Simulation summary

formula & space group & system & theory & remark & isotropic part of the fluorine-19 hyperfine coupling [MHz] & anisotropic ¹⁹F hyperfine constant b (A∥ = a + 2b) [MHz] \\
\hline
alpha-quartz GeO2 & P3121 & F on O's site next to F on O's site, charge -1, spin 1/2, about C1 symmetry, nucleus: F with 1 Ge at 1.83 Å, part of the defect, 1.83 Å from the atom with the most spin & PBEsol on HSE06 geometries & this charge is never the stable one; in a test radical the isotropic part was over 25% off the all-electron value & -24.8 & 23.0 \\
HfZrO4 & Pc & La_{Zr}–F_{O}, polar orthorhombic phase, Hf and Zr in alternate (001) planes, charge -1, spin 1/2, on the O site with 1 Hf and 2 Zr at a mean 2.11 Å, about C1 symmetry, nucleus: F with 1 Zr at 2.17 Å, 1 Hf at 2.18 Å and 1 La at 2.45 Å, part of the defect, 2.17 Å from the atom with the most spin & r²SCAN on HSE06 geometries & this charge is never the stable one; in a test radical the isotropic part was over 25% off the all-electron value & 5.79 & 9.51 \\